Calculated properties

compound	symmetry	case	theory	remark	specific surface energy [J/m²]
Zr2NiP2 (zirconium nickel phosphide)	P63/mmc	(10-10) facet, slab thickness = 13.0 Å	HSE06	doubtful: it includes the strain energy of another functional's geometry	2.33
MgCo4Ga3	R-3m	(11-20) surface, 8.1 Å film	r2SCAN	-	1.93
IrIn2O6 (iridium indium oxide)	Pnnm	(001) facet, slab thickness = 8.7 Å	r2SCAN	-	1.50
Y3Pt	Pnma	(001) surface, 6.4 Å film	r2SCAN	-	1.17
intermetallic Ag5Cu2(11-20) slab	R-3m	slab thickness = 4.2 Å	r2SCAN	-	1.15
α-O4TeV(001) slab	P21/c	slab thickness = 12.1 Å	MACE-MPA-0 (machine-learned potential)	-	0.42
MgHgSe2 (magnesium mercury selenide)	Pna21	(100) facet, slab thickness = 3.7 Å	r2SCAN	-	0.28
Cd3HgS3Se(010) slab	Cm	slab thickness = 4.2 Å	HSE06	-	0.24
GdPd2In	Fm-3m	(110) surface, 7.1 Å film	r2SCAN	doubtful: it includes the strain energy of another functional's geometry	0.99
AsBaSb(11-20) slab	P3m1	slab thickness = 12.0 Å	r2SCAN	-	0.26
intermetallic PtNi2Ga(100) slab	I-4m2	slab thickness = 3.7 Å	PBEsol	-	2.13
CdHgO2 (cadmium mercury oxide)	R-3m	(11-20) facet, slab thickness = 3.5 Å	r2SCAN	-	0.46
GeO6ScTa(100) slab	P42nm	slab thickness = 4.6 Å	r²SCAN+D3(BJ)	-	1.32
WPt2Ge3 (tungsten platinum germanide)	Pmc21	(010) facet, slab thickness = 9.3 Å	r2SCAN	-	2.19
Cl4K2O2Os(101) slab	I4/mmm	slab thickness = 16.3 Å	HSE06	-	0.05
Cs4BeP2 (cesium beryllium phosphide)	R-3m	(10-10) facet, slab thickness = 8.6 Å	r²SCAN+SOC	doubtful: it includes the strain energy of another functional's geometry	0.30
Ga4AlAs4Sb	R3m	(11-20) surface, 6.1 Å film	optPBE-vdW	doubtful: it includes the strain energy of another functional's geometry	0.67
intermetallic Ba2SrCa(11-20) slab	R3m	slab thickness = 6.2 Å	r²SCAN+SOC	doubtful: it includes the strain energy of another functional's geometry	0.38
NiCuAl2	R3m	(11-20) surface, 8.2 Å film	MACE-MPA-0 (machine-learned potential)	-	1.24
intermetallic Sc3Ru2Au(101) slab	P4/mmm	slab thickness = 12.3 Å	r²SCAN+SOC	doubtful: it includes the strain energy of another functional's geometry	2.12
intermetallic Co2PdNi2(001) slab	I4/mmm	slab thickness = 8.8 Å	PET-OMat-S (machine-learned potential)	-	2.20
In2GaP2Sb	Cm	(010) surface, 4.2 Å film	HSE12s	doubtful: it includes the strain energy of another functional's geometry	0.45
BNi6Sn2(111) slab	Fm-3m	slab thickness = 17.4 Å	r2SCAN	-	1.34
MgPb2S3 (magnesium lead sulfide)	Immm	(010) facet, slab thickness = 11.5 Å	MACE-MPA-0 (machine-learned potential)	-	0.09